Simulation summary

Crystal & Space group & System & Functional & Remark & Energy of formation [eV] \\
\hline
Sb$_2$SeTe$_2$ & R3m & neutral selenium vacancy (VSe), 35-atom simulation cell, with respect to the elemental phases & SevenNet-0+D3(BJ) (machine-learned potential) & - & 1.2 \\
Al$_4$IrRh & I4/mmm & neutral nitrogen interstitial defect (N$_\text{i}$), 24-atom simulation cell, with respect to the elemental phases & PET-OMat-S (machine-learned potential) & - & -1.0 \\
Mg2SiO4 & Fd-3m & neutral Mg vacancy, 56-atom cell, from the pure elements & MACE-MPA-0+D3(BJ) (machine-learned potential) & - & 6.8 \\
CNTaW & Pmm2 & neutral nitrogen vacancy (VN), 32-atom simulation cell, with respect to the elemental phases & DFT (PBE) & - & 3.9 \\
ordered In$_{0.5}$Ga$_{0.5}$As & P$\bar{4}$m2 & neutral indium vacancy (VIn) (site 1 of 2), 24-atom simulation cell, with respect to the elemental phases & MACE-MPA-0+D3(BJ) (machine-learned potential) & - & 2.4 \\
AlGa3O6 & Cm & neutral O vacancy (site 6 of 6), 30-atom cell, from the pure elements & SevenNet-0 (machine-learned potential) & - & 5.2 \\
CuZn2InSe4 & I-42m & neutral Cu vacancy, 32-atom cell, from the pure elements & DFT (PBEsol) & - & 0.7 \\
Ga4AlPSb4 & Cm & neutral F interstitial, 30-atom cell, from the pure elements & r2SCAN+D4 & doubtful: it includes the strain energy of another functional's geometry & -3.2 \\
RuO2 & P42/mnm & neutral Ru vacancy, 24-atom cell, Ru-rich & DFT (PBE) & - & 2.6 \\
GeS$_2$-II & - & neutral germanium vacancy (VGe), 30-site supercell, μ_Ge at the Ge-rich limit & DFT (PBEsol) & - & 2.4 \\
NbS$_6$SnV & Cm & neutral sulfur vacancy (Vac$_\text{S}$) (next to 2 Sn and 1 V), 27-atom simulation cell, with respect to the elemental phases & PBE+D3(BJ) & - & 1.2 \\
AlGaInP$_3$ & P3m1 & neutral aluminum self-interstitial (Al$_\text{i}$), 24-atom simulation cell, with respect to the elemental phases & revPBE & doubtful: it includes the strain energy of another functional's geometry & 3.0 \\
ordered Hf$_{0.6}$Zr$_{0.4}$N & C2/m & neutral nitrogen vacancy (VN) (next to 3 Hf and 3 Zr), 30-atom simulation cell, with respect to the elemental phases & SevenNet-l3i5 (machine-learned potential) & - & 3.1 \\
Mo$_2$Se$_8$TiW & P$\bar{6}$m2 & neutral molybdenum vacancy (VMo), 36-atom simulation cell, with respect to the elemental phases & MACE-MPA-0 (machine-learned potential) & doubtful: it includes the strain energy of another functional's geometry & 3.5 \\
ordered Ga$_{0.6}$Al$_{0.4}$As$_{0.8}$Sb$_{0.2}$ & Cm & neutral aluminum vacancy (VAl) (next to 4 As), 30-atom simulation cell, with respect to the elemental phases & MACE-MPA-0 (machine-learned potential) & - & 3.2 \\
Cl$_{12}$FeRb$_4$Sb & P4/mmm & neutral chlorine vacancy (VCl) (site 2 of 4), 36-atom simulation cell, with respect to the elemental phases & PET-OMat-S (machine-learned potential) & - & 1.2 \\
CGe$_3$Si$_2$ & P3m1 & neutral carbon vacancy (VC), 24-atom simulation cell, with respect to the elemental phases & r2SCAN meta-GGA & - & -1.3 \\
Mg3ZnIn2 & P-62m & neutral In vacancy, 36-atom cell, from the pure elements & r2SCAN+SOC & doubtful: it includes the strain energy of another functional's geometry & 0.6 \\
GeSb2Te4 & R-3m & neutral Te vacancy (next to 3 Ge and 3 Te), 28-atom cell, from the pure elements & r2SCAN meta-GGA & doubtful: it includes the strain energy of another functional's geometry & 0.6 \\
CuPt-ordered InGaP2 & R3m & neutral In-on-P antisite (next to 1 Ga and 3 In), 28-atom cell, from the pure elements & DFT (PBEsol) & - & 3.0 \\
Pb$_5$S$_4$Se$_3$Sn$_2$ & C2 & neutral hydrogen interstitial defect (H$_\text{i}$), 28-atom simulation cell, with respect to the elemental phases & r2SCAN+rVV10 & doubtful: it includes the strain energy of another functional's geometry & 1.5 \\
wurtzite AlP & P63mc & neutral F interstitial, 36-atom cell, Al-rich & DFT (PBEsol) & - & -2.0 \\
As$_3$BGaIn & P3m1 & neutral arsenic vacancy (VAs) (next to 3 B and 1 In), 24-atom simulation cell, with respect to the elemental phases & PET-MAD-S 1.6 (machine-learned potential) & - & 1.8 \\
AsCa$_2$Cl & P3m1 & neutral chlorine vacancy (VCl), 36-atom supercell, +1.5% in-plane biaxial strain, (0001)-oriented in the ordered crystal's frame, pure-element reservoirs & PBE+D4 & doubtful: it includes the strain energy of another functional's geometry & 4.9 \\
GeMoSi & I4mm & neutral carbon interstitial defect (C$_\text{i}$), 27-atom simulation cell, with respect to the elemental phases & PET-OMAD-S (machine-learned potential) & - & 3.8 \\
wurtzite CdS & - & neutral sulfur vacancy (VS), 36-site supercell, μ_Cd at the Cd-rich limit & MACE-MPA-0 (machine-learned potential) & - & 1.5 \\
ordered Cd$_{0.5}$Zn$_{0.5}$S & Pm & neutral cadmium vacancy (VCd) (site 3 of 3), 24-atom simulation cell, with respect to the elemental phases & DFT (PBE) & - & 3.7 \\
ordered Hf$_{0.5}$Zr$_{0.5}$NiSn & R3m & neutral nickel vacancy (VNi) (next to 1 Hf, 4 Sn and 3 Zr), 24-atom simulation cell, with respect to the elemental phases & LAK & doubtful: it includes the strain energy of another functional's geometry & 1.7 \\
CeRhAs & Pnma & neutral As-on-Rh antisite, 24-atom cell, from the pure elements & r2SCAN meta-GGA & - & 1.6 \\
CHfN$_2$Ti$_2$ & Imm2 & neutral hafnium vacancy (VHf), 30-atom simulation cell, with respect to the elemental phases & r2SCAN meta-GGA & - & 4.7 \\
ordered AlAs$_{0.5}$Sb$_{0.5}$ & P1 & neutral antisite antimony on the aluminum sublattice (SbAl) (site 4 of 6), 24-atom simulation cell, with respect to the elemental phases & DFT (PBEsol) & - & 1.7 \\
Mg$_2$O$_3$Zn & Immm & neutral lithium interstitial defect (Li$_\text{i}$), 30-atom simulation cell, with respect to the elemental phases & DFT (PBE) & - & 3.1 \\